Si(100)(2×1) with two H atoms per dimer (one on each Si), etch step (*Si)2(*SiH)SnF + HF(g) → (*Si)(*SiH)SnF2 + *SiH (HF breaking the Sn-Si back bond; Sn in place of the reacting Si atom), 1.18 nm² cell; r2SCAN+rVV10; change in zero-point energy from the adsorbed reactant to the transition state -0.16 eV; ΔZPE (separated reactants → TS) -0.08 eV; zero-point energy correction to the adsorption energy prior to reaction 0.08 eV; ZPE correction to the reaction energy (separated reactants → product) 0.00 eV
Hf$_{3}$Ni$_{7}$ in #2, r2SCAN structure, axes a < b < c; r2SCAN + Boltzmann transport with a constant mean free path (remark: this method missed its lab check; the bands' parts of the mean Hall coefficient nearly cancel, so unequal scattering could change even its sign); effective carrier density derived from the magnitude of the averaged Hall coefficient at 295 K 4.46 ×10²² cm⁻³; Hall-effect mobility at 295 K per nm of carrier mean free path 0.651 cm²/Vs
lanthanum and cerium co-doped monoclinic HfO$_{2}$ (P21/c) on 6.25% and 3.12% of cation sites respectively, with 1.56% of O sites vacant for charge compensation, stress-free, one quasi-random Hf29La2CeO63 cell; r2SCAN+rVV10; average Bader charge of La 2.14 e; average Bader charge of Hf 2.72 e; average Bader charge of Ce 2.39 e; average Bader charge of O -1.36 e
amorphous ternary oxide containing indium and gallium in a mole ratio of 3 to 1, Ga atom (neighbours O at 1.87, 1.91, 1.95, 1.95 and 2.04 Å; nearest metal In at 2.99 Å; 2.52 Å from the defect) at interstitial H (charge +1; as a hydroxyl; nearest metals Ga at 2.4 Å, In at 2.5 Å, Ga at 2.5 Å, In at 2.6 Å and In at 3.3 Å); HSE06 ΔSCF on r2SCAN geometries (remark: not checked against measurements; a learned potential made the glass; without the cell's charged background, about 0.2 eV higher per unit of positive charge); Ga 2p BE shift vs. mean Ga BE of the defect-free film 0.01 eV
non-crystalline In–Ga–Zn oxide with [In]:[Ga]:[Zn] = 5:1:3, In atom (neighbours O at 2.14, 2.14, 2.15 and 2.16 Å; nearest metal In at 3.15 Å; 1.99 Å from the defect) with the most spin in its sphere at an O vacancy (charge +1; the missing O was bonded to 4 In; nearest metals In at 2.0 Å, In at 2.3 Å, In at 2.4 Å, In at 2.6 Å and In at 3.7 Å); HSE06 on r2SCAN geometries (remark: not checked against measurements; a learned potential made the glass; it may ionize in a larger cell; this method's Ga and In couplings were 30 to 70% too small in two measured radicals; the isotropic part lacks core polarization; this form is never the stable one in HSE06); ¹¹⁵In isotropic hyperfine coupling constant 3587 MHz; weakest principal hyperfine coupling to the indium-115 nucleus 3489 MHz; ¹¹⁵In hyperfine interaction along the principal axis of second-strongest coupling 3491 MHz; principal ¹¹⁵In hyperfine coupling constant of greatest magnitude 3782 MHz
one He atom on free-standing pristine monolayer 1H-WSe2; RPBE-D3(0) on r2SCAN+rVV10 geometries (remark: r2SCAN+rVV10 missed its lab check on the few such cases measured; the top may be in a higher spin state; partly strain, at r2SCAN+rVV10's lattice constant); saddle-point energy for passage through the sheet, referenced to the gas phase 5.10 eV; ΔE‡ for passage through the sheet from the physisorption well 5.14 eV; energy needed to climb from the intrapore minimum to the highest point on the way through 0.19 eV
an adlayer of atomic C on Ir(211), 1.09 nm² cell; optB88-vdW//rev-vdW-DF2 (remark: lies above a mixture of thinner and denser layers in rev-vdW-DF2); ΔE$_{f}$ per adsorbate at 6.4 nm^-2 vs. CH$_{4}$(g) and H$_{2}$(g), mean 1.80 eV
gaseous WCl5(NEtMe), name: pentachloro(ethylmethylamido)tungsten; binary-encounter-Bethe (BEB) theory on Hartree-Fock orbitals with an ωB97M-V threshold (remark: not checked against measurements; Hartree-Fock's electronic state may differ from DFT's); total ionisation cross section σ$_{ion}$ for 10 eV electrons 0.0523 Å²; total ionisation cross section σ$_{ion}$ for 12 eV electrons 0.418 Å²; total ionisation cross section σ$_{ion}$ for 15 eV electrons 2.87 Å²; total ionisation cross section σ$_{ion}$ for 20 eV electrons 9.32 Å²; total ionisation cross section σ$_{ion}$ for 30 eV electrons 18.7 Å²; total ionisation cross section σ$_{ion}$ for 50 eV electrons 26.7 Å²